hybrid DFT (HSE06) gives Ti on Si's site next to interstitial H in 4H-SiC in P63mc (on the quasi-cubic site of Si, net spin 1 μB at charge 0 and 0 μB at charge -1, in a metastable form at charge 0) (remark: one charge is never the lowest (negative U); such energies were too low in their lab check) a vertical emission energy for radiative capture of an electron by the defect in charge state 0 of 1.91 eV, a vertical electron photoionization energy of the defect in charge state -1 of 2.78 eV, a classical (Franck-Condon) emission energy for radiative hole capture at charge -1 of 0.36 eV and a vertical valence-band-to-defect transition energy, initial charge 0 of 1.23 eV.

r²SCAN molecular dynamics predicts that one impact of a neutral 50 eV Ar atom on fluorinated monoclinic HfO2(-111), with 18.3 F per nm² (incident at 75° from the normal, on a line that passes 1.62 Å from F 0.6 Å above the top and 1.93 Å from F 1.8 Å above the top, slab at 0 K, depths below the host's highest atom, negative above it) (remark: one trajectory, not a mean) has a projectile d_NN (t = 25.9 fs) of 2.39 Å, a projectile d_NN (t = 30.1 fs) of 2.31 Å, a projectile d_NN (t = 51.8 fs) of 2.34 Å, a projectile d_NN (t = 70.3 fs) of 1.64 Å, a projectile d_NN (t = 88.8 fs) of 2.40 Å and a projectile d_NN (t = 113 fs) of 3.59 Å.